Computed values

## Fe5Ni2Pt [I4/mmm]
r²SCAN + SOC results
MCA constant: 0.95 MJ/m³
E_MCA: 0.082 meV per magnetic atom
magnetocrystalline anisotropy field μ₀H_A: 1.2 T
dimensionless magnetic hardness (κ): 0.55
theoretical limit of the magnetic energy product (BH)_max: 772 kJ/m³

## ordered Ba1.5Sr0.5SiO4 [P-3m1], electrons as charge carriers
HSE06 + SOC results
thermopower S with 1e+18 carriers/cm³ at 900 K: -662 uV/K
thermopower S with 1e+19 carriers/cm³ at 900 K: -467 uV/K
thermopower S with 1e+20 carriers/cm³ at 900 K: -289 uV/K
thermopower S with 1e+21 carriers/cm³ at 900 K: -147 uV/K

## Cu2Mn2Pd3 [C2/m]
r²SCAN + SOC results
m_orb(Mn) for M ∥ [−0.95 0 1]: 0.013 μ_B
m_orb(Cu) for M ∥ [−0.95 0 1]: 0.002 μ_B
orbital moment μ_L of Mn for b-axis magnetisation: 0.013 μ_B

## Cu3Ge4PtY2 [P-4m2]
DFT (r2SCAN) results
electric field gradient (EFG) V_zz at platinum nuclei: -6.37 ×10²¹ V/m²
asymmetry parameter of the electric field gradient at Pt: 0.00

## CrMoPtRu [Pmmm]
r²SCAN + SOC results
orbital contribution to the Ru magnetic moment with spins oriented along the a axis: 0.014 μ_B
orbital contribution to the Pt magnetic moment with spins oriented along the a axis: 0.011 μ_B

## Co3Ga2Mn [Cmmm]
r²SCAN + SOC results
MCA constant: 0.084 MJ/m³
E_MCA: 0.0093 meV per magnetic atom

## YAlF6 [Fm-3m], Ti on Al's site
r²SCAN with HSE06 band edges results
0–0 transition energy for hole capture starting from charge state 0: 5.68 eV
PL peak position for radiative hole capture by the 0 charge state: 3.98 eV

## I8MnNp2 [C2/m]
r²SCAN+U+rVV10 results
E_above_hull: 20 meV/atom

## AuTe2Y [Cm]
r²SCAN+rVV10 results
electric field gradient (EFG) V_zz at gold nuclei: 30.8 ×10²¹ V/m²
asymmetry parameter of the electric field gradient at Au: 0.15
magnitude of e²qQ/h at the Au site: 408 MHz
highest ν_NQR(Au): 205 MHz

## FeO3 [C2/m]
r²SCAN+U+rVV10 shifted to the HSE06 gap results
photon energy hν at the 1 per micron onset of direct absorption: 2.87 eV
calculated absorption onset relative to the band gap: 0.15 eV
photon energy hν at the 10 per micron onset of direct absorption: 3.05 eV
direct optical absorption coefficient α at λ = 589 nm: 0.00 per μm
ideal PCE at 0.5 μm absorber thickness (direct transitions only): 5.7 %

## Nb4Pt3Ru [Pmmm]
DFT (r2SCAN) results
electric field gradient (EFG) V_zz at ruthenium nuclei: 0.81 ×10²¹ V/m²
asymmetry parameter of the electric field gradient at Ru: 0.68

## IrPtB [P21/m]
DFT (r2SCAN) results
electric field gradient (EFG) V_zz at iridium nuclei: 3.52 ×10²¹ V/m²
asymmetry parameter of the electric field gradient at Ir: 0.67
magnitude of e²qQ/h at the Ir site: 69.5 MHz
highest ν_NQR(Ir): 37.3 MHz
electric field gradient (EFG) V_zz at platinum nuclei: -2.75 ×10²¹ V/m²
asymmetry parameter of the electric field gradient at Pt: 0.90

## BaxBe1−xO (x = 0.8) gate dielectric on GaN
r²SCAN with hybrid band edges results
remark: a learned potential made the glass; this method missed its lab check
valence-edge offset (barrier for holes from GaN into Ba0.8Be0.2O1): -0.112 eV

## monolayer PbI2 on Al(111)
r²SCAN+rVV10 with HSE06 band edges results
remark: this method failed a lab check: a barrier's change between two contacts, against spectra
E_c − E_F at the interface: -0.192 eV

## body-centered cubic metallic lithium
DFT (PBEsol) results
longitudinal wave velocity v_l: 5.87 km s⁻¹
transverse elastic wave velocity: 2.80 km s⁻¹
T_D: 303 K
lab value: longitudinal speed of sound 6030 m/s, transverse speed of sound 2820 m/s (at 12 MHz), Debye temperature 344 K (calorimetric, limit T to 0 K)

## GaInMnS4 [R3m]
r²SCAN + SOC results
MCA constant: 0.079 MJ/m³
E_MCA: 0.074 meV per magnetic atom

## NbN on 4H-SiC(0001)
DFT (r2SCAN) results
specific interfacial energy: 0.31 J/m2

## X1-neodymium monosilicate
DFT (r2SCAN) results
polaron-renormalized electron effective mass: 3.1 m0

## Ge2IrPtSr [P4/nmm]
DFT (r2SCAN) results
magnitude of e²qQ/h at the Ir site: 161 MHz
highest ν_NQR(Ir): 80.6 MHz
electric field gradient (EFG) V_zz at platinum nuclei: -8.50 ×10²¹ V/m²
asymmetry parameter of the electric field gradient at Pt: 0.00

## CCe2ClN3 [Cmmm], at 600 K
DFT (r2SCAN) results
phonon thermal conductivity in the a direction inside one 100 nm grain: 1.2 W/(m·K)
intragranular κ_lat along the b axis (grain size 100 nm): 1.4 W/(m·K)
κ_L along c in a single 100 nm grain: 2.3 W/(m·K)

## AgCa2CoN [P4/mmm]
r²SCAN + SOC results
MCA constant: -0.35 MJ/m³
E_MCA: -0.20 meV per magnetic atom

## AgCa2O6Os [R3], 189Os Mössbauer spectroscopy
DFT (r2SCAN) results
Os quadrupole interaction eQV_zz: 6.95 mm/s
electric field gradient (EFG) V_zz at osmium nuclei: 9.75 ×10²¹ V/m²
asymmetry parameter of the electric field gradient at Os: 0.00

## YMg11Pt [C2/m]
DFT (r2SCAN) results
electric field gradient (EFG) V_zz at platinum nuclei: -3.68 ×10²¹ V/m²
asymmetry parameter of the electric field gradient at Pt: 0.12

## Pd3Ag3Au2 [Pmmm]
DFT (r2SCAN) results
electric field gradient (EFG) V_zz at gold nuclei: 4.75 ×10²¹ V/m²
asymmetry parameter of the electric field gradient at Au: 0.82
magnitude of e²qQ/h at the Au site: 62.9 MHz
highest ν_NQR(Au): 34.8 MHz